Calculated properties

Task: estimate the PBEsol on rescaled r²SCAN geometries result for a substrate-free layer, 1.74 nm thick, parallel to the (112) plane of TaP (I4₁md) (16-atomic-layer slab, asymmetrically terminated, topmost layer Ta) (remark: not checked against measurements).
Answer: E − E_bulk per atom at 0 K 0.285 eV atom⁻¹ and effective surface energy γ_eff at 0 K (excess energy per nominal area) 2.55 J m-2

Task: estimate the HSE06 on r²SCAN geometries result for an O atom (neighbours Ga at 1.81 Å (which has 4 O), Zn at 1.92 Å (4 O), Zn at 2.04 Å (5 O); 2.57 Å from the defect) at interstitial H (charge 0; as H on metal; nearest metals Zn at 1.7 Å, In at 2.2 Å, Ga at 2.7 Å, Ga at 3.1 Å and Ga at 3.2 Å) in amorphous InGaZnO4 (remark: a learned potential made the glass; the structure isn't a minimum in HSE06; this form is never the stable one in HSE06).
Answer: s-channel spin population in the atom's projector augmented-wave sphere 0.003 electrons and p component of the local spin magnetization in the PAW sphere 0.131 electrons

Q: What does r²SCAN give for the L12 Al3Sc(111) / 4 atomic planes of hcp Ti(0001) / L12 Al3Sc(111) junction (bottom electrode first and aligned with the top one, 1:4:1 matched surface cells, up to 1% strain, close-packed rows parallel) (remark: this method missed its lab check; an idealized interface)?
A: The work of adhesion Wad between the Ti layer and the top Al₃Sc layer is 3.34 J m-2.

Q: What does PBEsol + Landauer transport give for the asymmetric 21.8° grain boundary (1 -5 3)/(1 -17 5) (Σ21) in fcc Rh (remark: the same calculation in r2SCAN missed its lab check)?
A: The RA is 0.349 fΩ m², the electron reflection coefficient R (mean), (1 -5 3) side incidence is 44.6 %, the electron reflection coefficient R (mean), (1 -17 5) side incidence is 45.2 % and the Landauer conductance per unit cross-sectional area is 1.287 ×10¹⁵ S/m².

Task: estimate the transition-state theory on optB88-vdW//r²SCAN+rVV10 result for the reaction [C6H13S]* + HfCp(NMe2)3 → NMe2* + [C6H13S]Hf(C5H5)(NMe2)2 (HfCp(NMe2)3 = (cyclopentadienyl)tris(dimethylamido)hafnium) at a full inhibitor layer of hexanethiol (bound by HexSH → C6H13S* + ½ H2; 6.1 per nm²), less one molecule per cell, on bare (110) face of tungsten (1.48 nm² supercell, gas pressure 10 Pa) (remark: not checked against measurements; from a constrained structure, not a true saddle; the reference layer relaxed to a lower form; with estimated vibrations).
Answer: log10 of the first-order rate constant for reaction of the adsorbed species, in s⁻¹, at 250 °C -65.2

Q: What does optB88-vdW//rev-vdW-DF2 give for the elementary step CH* → C* + H* on HfN(100) (Hf/N-terminated) (remark: not checked against measurements; the program warned about an electronic state)?
A: The reaction energy with each species adsorbed separately is 0.05 eV.

Q: What does r²SCAN-D4//ωB97X-D3(BJ) give for electron-attachment-induced dissociation of gaseous RhCl into Cl⁻ and a neutral rhodium atom (remark: not checked against measurements; a ground state's spin is unsure; an atom's spin-orbit lowering may be too small)?
A: The thermochemical threshold Eth(0 K) is 0.00 eV.

Task: estimate the r²SCAN ΔSCF on r²SCAN+rVV10 geometries result for a surface Al atom (bonded to 6 Ru and 3 Al, and to F of the adsorbate; 0.1 Å above the adsorbate-free surface's top heavy atom) beside intact adsorbed TaF5 on bare RuAl(110) (coverage 1.00 per nm²) (remark: its lab check passed, but had no case like this; its calibration, in a metal, may not carry over).
Answer: BE(Al 2p3/2) relative to the Fermi edge with single-line experimental calibration 72.37 eV

Q: What does r²SCAN give for an O atom (bonded to 1 Ga and 2 Zn; 3.04 Å from the defect) at an O vacancy holding two H (charge +2; as one H on metal and a hydroxyl; the missing O was bonded to 2 Ga and 1 Zn; nearest metals Ga at 1.8 Å, Ga at 1.9 Å, Zn at 2.1 Å, Ga at 2.5 Å and Ga at 3.7 Å) in amorphous InGaZnO_x (In/Ga/Zn molar ratio 2/1/1) (remark: not checked against measurements; a learned potential made the glass; without the cell's charged background, about 0.2 eV higher per unit of positive charge; with the core hole its sign may differ)?
A: The O 1s binding energy shift without final-state effects, relative to the O average in the defect-free film is -0.35 eV and the O 1s BE shift (initial state only, same atom, defective minus pristine) is 0.17 eV.

Q: What does r²SCAN-D4//ωB97X-D3(BJ) give for the gas-phase dissociative ionization e⁻ + Mo(MeCp)(NO) → Mo(MeCp) + NO⁺ + 2 e⁻ (remark: not checked against measurements; a ground state's spin is unsure)?
A: The thermochemical threshold Eth(0 K) is 13.43 eV.

Q: What does GGA-PBEsol give for the band of the rock of CH3 bonded to N (the 3rd highest in wavenumber of 3 such; 4 modes per cell) at the reacting site after the step Si-H* + HfCp(NMe2)3 → Si-Hf(C5H5)(NMe2)2* + HNMe2 on Si(100)-(2×1), with one H on each dimer atom (1.2 nm² cell) (remark: not checked against measurements; the product may have lower forms)?
A: The out-of-plane IR intensity per cell is 0.3 km/mol.

Task: estimate the r²SCAN+rVV10 result for the reaction InCH3(g) + H* → InH(CH3)* (insertion in a surface bond) at a surface P atom on H-covered GaP(001)-2×2 (one H on each dimer, 1.18 nm² cell) (remark: not checked against measurements).
Answer: transition-state energy relative to the adsorbed state 0.53 eV, apparent activation energy (TS relative to the separated reactants) -0.17 eV, reverse reaction barrier 1.15 eV and energetic span of the reaction path (largest rise from any state to a later one) 0.53 eV

Task: estimate the GGA-PBEsol result for a (100) superlattice of rutile TiO2 and ZrO2 (3 and 3 cation planes in turn, stress-free, space group P2, the ideal rutile cell's axes) (remark: the same calculation in r2SCAN+rVV10 missed its lab check; the cell is polar, so this may be a frozen ferroelectric's response; undoped rutile TiO2 comes out much too soft).
Answer: soft-mode wavenumber along a 167 cm-1, soft-mode frequency along the b axis 182 cm-1, frequency of the c-polarised soft phonon 273 cm-1, relative contribution of the soft mode to the lattice dielectric constant along a 0.17, soft-mode fraction of the ionic dielectric constant along b 0.68 and c-axis soft-mode contribution normalized to the c-axis ionic dielectric constant 0.37

Q: What does HISS give for a Si monovacancy in the vicinity of the Si₀.₇₅Ge₀.₂₅(001)/SiO₂ interface with Si₀.₇₅Ge₀.₂₅ biaxially strained to the Si lattice parameter (3.3 Å deep in Si₀.₇₅Ge₀.₂₅ from interface 2, site coordinated by 1 Ge and 3 Si) (remark: one site in one model; one charge is only metastable; a nearby site is lower; a lower state of another sort isn't counted; not converged with the cell's size; the same calculation in HSE06 missed its lab check)?
A: The Fermi level position above the Si₀.₇₅Ge₀.₂₅ VBM where the stable charge state changes between +1 and 0 is -0.03 eV.

Task: estimate the HSE result for interstitial H near the interface of Al2O3 on As-terminated In0.5Ga0.5As(001) (In₀.₅Ga₀.₅As side, 1.6 Å from interface 2, where Al₂O₃ meets the lower As-terminated (001) surface of In₀.₅Ga₀.₅As, binds to 1 As in charge state +1 and to 1 As in charge state -1) (remark: one site in one model; shallow levels aren't counted).
Answer: equilibrium defect charge state across the full band gap of In₀.₅Ga₀.₅As 1 e

Q: What does r²SCAN+rVV10 give for hexafluoroacetylacetone (enol) adsorbed on hydroxylated bixbyite Y2O3(111), with 3.1 bridging OH per nm² (molecular adsorption, coverage 0.52 nm⁻²) (remark: at best metastable, as a reacted form is lower in r2SCAN+rVV10)?
A: The minimum C-Y distance between adsorbate C and surface Y is 2.78 angstrom, the minimum O-Y distance between adsorbate O and surface Y is 2.43 angstrom, the minimum F-Y distance between adsorbate F and surface Y is 2.54 angstrom and the minimum C-O distance between adsorbate C and surface O is 1.39 angstrom.

Task: estimate the LAK result for Ti on Zr's site in a stack of monoclinic ZrO2(010) between TiN(001) electrodes with 5.5 more O per nm² (3.1 Å from the electrode's outer plane at interface 1, in the monoclinic ZrO2, at a site bonded to 7 O, 9.2×10¹³ per cm²) (remark: one site in one model; another form of the defect shifts it differently; only its sign was checked against measurements).
Answer: change in the barrier to electrons at the gate electrode (positive when the effective work function goes up) -0.05 eV

Task: estimate the transition-state theory on rev-vdW-DF2//r²SCAN+rVV10 result for the reaction O-H* + Ru(EtCp)2 → O-Ru(EtCp)* + EtCpH (Ru(EtCp)2 = bis(ethylcyclopentadienyl)ruthenium) at a full inhibitor layer of (3-aminopropyl)triethoxysilane (bound by APTES + H* → SiC7H18NO2* + C2H6O; 1.4 per nm²), less one molecule per cell, on amorphous SiO2 with 4.1 OH per nm² (1.45 nm² cell, gas at 10 Pa) (remark: not checked against measurements; one patch of a glass that a learned potential made; the slab has a lower form; with estimated vibrations).
Answer: activation energy for reaction out of the adsorbed state from the Arrhenius equation at 250 °C 2.34 eV, log10 of the first-order rate constant for reaction of the adsorbed species, in s⁻¹, at 250 °C -11.5, base-10 logarithm of the reverse rate coefficient in s⁻¹ at 250 °C 4.2, Ea,des of the gaseous product at 250 °C (Arrhenius) 1.36 eV, decadic logarithm of the rate constant for release of the gaseous product from the surface in s⁻¹ at 250 °C 4.6 and log10 of the site-normalised forward rate (s⁻¹) at 250 °C, reverse step neglected -16.3

Task: estimate the r²SCAN+rVV10 result for Mo_3/1T-SnS₂ (monolayer) (remark: this method missed its lab check; reactions weren't searched for, so a lower one may exist).
Answer: ΔE (surface-bond-breaking vs lowest-energy intact configuration) -4.45 eV

Task: estimate the r²SCAN result for a Ga atom (bonded to 4 O; 3.86 Å from the defect) at an O vacancy holding two H (charge +2; as one H on metal and a hydroxyl; the missing O was bonded to 4 Ga; nearest metals Ga at 1.8 Å, Ga at 2.1 Å, Ga at 2.2 Å, Ga at 2.4 Å and Ga at 3.3 Å) in amorphous Ga2O3 (remark: such values missed their lab check; a learned potential made the glass).
Answer: ⁷¹Ga NMR quadrupolar coupling parameter C_Q 11.9 MHz and asymmetry ηQ of the quadrupole coupling tensor 0.27

Q: What does transition-state theory on optB88-vdW//r²SCAN+rVV10 (no better than guessing on published processes) give for the initial uptake of SiH3(NSi2H6) after the inhibitor (dimethylamino)trimethylsilane (100 Pa; a layer with a one-molecule gap in each cell wherever it stays) on bare W(110) versus amorphous Si3N4 with 4.3 NH2 and 4.3 NH per nm² (precursor at 10 Pa) (remark: r2SCAN+rVV10 missed its lab check on sticking probabilities; first steps on ideal surfaces, not a film's selectivity; one patch of a glass that a learned potential made; the slab has a lower form; this approach missed its lab check on selectivity; uptake on Si3N4 may be too low; uptake on W(110) may be too high)?
A: The base-10 logarithm of the uptake rate on W(110) relative to Si₃N₄ at 150 °C is 8.4, the base-10 logarithm of the uptake rate on W(110) relative to Si₃N₄ at 250 °C is 7.8 and the base-10 logarithm of the uptake rate on W(110) relative to Si₃N₄ at 350 °C is 7.4.

Task: estimate the HSE06 on r²SCAN+rVV10 geometries result for rocksalt AlN co-doped with 4.17% Ti on the cation sublattice and 4.17% C on the anion sublattice (zero pressure, one Al₄₆Ti₂C₂N₄₆ SQS) (remark: the same calculation in r2SCAN+rVV10 missed its lab check).
Answer: total energy relative to the wurtzite structure 272.8 meV per formula unit

Task: estimate the r²SCAN result for Cl on an interfacial Ti site (coherent interface, C54 TiSi₂(001) / O-terminated α-quartz SiO₂(0001)) (one solute atom per 0.59 nm², matched at 1:1 surface cells, rotated by 0.1°, SiO₂ strained by -2.9% and -3.4%, with a the shortest axis and c the longest) (remark: not checked against measurements; an idealized interface, with no sites tried inside the SiO2; may not be fully relaxed; the solute relaxes over 1 Å off that site).
Answer: ΔE_seg for the lowest-energy segregation site, bulk TiSi₂ substitutional reference (negative = attractive) -4.29 eV

Task: estimate the transition-state theory with Eckart tunneling on ωB97M-V//ωB97X-D3(BJ) result for AlH(CH₃)₂ + N₂H₄ → AlH(NH₂NH)(CH₃) + CH₄ (gas-phase protonolysis) (remark: this method missed its lab check on rates).
Answer: base-10 logarithm of the limiting high-pressure rate constant k∞ in cm³ molecule⁻¹ s⁻¹ at 100 °C -16.8, base-10 logarithm of the limiting high-pressure rate constant k∞ in cm³ molecule⁻¹ s⁻¹ at 200 °C -16.3, base-10 logarithm of the limiting high-pressure rate constant k∞ in cm³ molecule⁻¹ s⁻¹ at 300 °C -15.9 and base-10 logarithm of the limiting high-pressure rate constant k∞ in cm³ molecule⁻¹ s⁻¹ at 400 °C -15.6

Task: estimate the rev-vdW-DF2 result for a layer of adsorbed CO on N-terminated ε-TaN(10-11) (1.12 nm² of surface per periodic cell) (remark: not checked against measurements; at best metastable in rev-vdW-DF2; lies above a mixture of thinner and denser layers in rev-vdW-DF2).
Answer: integral adsorption energy per adsorbate at 11.6 nm⁻² (negative if bound) -1.05 eV and integral adsorption energy per adsorbate at 12.5 nm⁻² (negative if bound) -0.95 eV

Q: What does PBEsol ΔSCF on r²SCAN+rVV10 geometries give for a surface Ru atom (bonded to 9 Ru, and to S of the adsorbate; level with the adsorbate-free surface's top heavy atom; one of 2 alike) beside intact adsorbed BuSH on adsorbate-free Ru (0001) facet (adsorption density 0.99 nm⁻²) (remark: its lab check passed, but had no case like this; at best metastable, as a reacted form is lower)?
A: The BE(Ru 3d5/2) relative to the Fermi edge with single-line experimental calibration is 279.77 eV and the binding energy offset of the ruthenium 3d5/2 photoemission peak from the substrate's own peak is -0.22 eV.

Task: estimate the ωB97M-V//PBE0-D3(BJ) result for the gas-phase reaction V(NHtBu)4 → V(NH2)(NHtBu)3 + Me2C=CH2 (remark: not checked against measurements).
Answer: ΔH^‡(298 K), single step 290.0 kJ mol⁻¹, Gibbs free energy of activation at 298 K and 1 bar (one step) 290 kJ mol⁻¹, Gibbs free energy of activation at 500 K and 1 bar (one step) 291 kJ mol⁻¹ and Gibbs free energy of activation at 700 K and 1 bar (one step) 291 kJ mol⁻¹

Task: estimate the r²SCAN on HSE06 geometries result for a C-on-Si substitution in beta-Si₃N₄ (charge +1, spin 1/2, about Cs symmetry, nucleus: N with 3 Si at 1.73 to 1.75 Å, 2.77 Å from the atom with the most spin, mean of 2 alike) (remark: in a test radical the isotropic part was over 25% off the all-electron value).
Answer: a_iso(¹⁴N) 8.26 MHz and ¹⁴N anisotropic hyperfine constant b (A∥ = a + 2b) 4.43 MHz

Task: estimate the ωB97M-V without VV10//ωB97X-D3(BJ) result for gaseous GeCl(NH2) (name: amidochlorogermanium).
Answer: permanent dipole moment 2.87 D

Q: What does harmonic transition-state theory on optB88-vdW//rev-vdW-DF2 give for the ligand dissociation step Al(CH₃CH(CH₂)CH₃)Br_ads → AlBr_ads + CH₃CH(CH₂)CH₃_ads on the Al-terminated Al₃Ta(110) slab (remark: the same calculation in rev-vdW-DF2 missed its lab check on barriers; the surface itself rearranges)?
A: The log10 of the reverse rate constant in s⁻¹ at 300 °C, per site at unit coverages is 8.0.

Q: What does PBEsol on rescaled r²SCAN geometries give for chlorine trapped by the gold vacancy in Al₂Au (Fm-3m) (Cl coordination: 8 Al, incl. E_f(V_Au) vs. elemental Au, Cl source: HCl, H₂ released) (remark: not checked against measurements)?
A: The dissolution energy neglecting zero-point vibrations is 3.44 eV.

Task: estimate the ωB97X-D3(BJ) result for gaseous ZrCl3I (name: trichloroiodozirconium).
Answer: Zr Hirshfeld charge 0.56 e, Hirshfeld charge on each Cl atom -0.16 e and I Hirshfeld charge -0.09 e